Simulation summary

Ni2PdSi4 [R-3m] | r²SCAN | intrinsic London penetration depth from r²SCAN, with any correction for spin-orbit coupling: 39 nm | clean-limit coherence length (r2SCAN, with any SOC correction): 2090 nm | λ × mean-squared phonon energy from r2SCAN (SOC correction included, if any): 274 meV² | ω_log (r2SCAN, with any SOC correction): 17.5 meV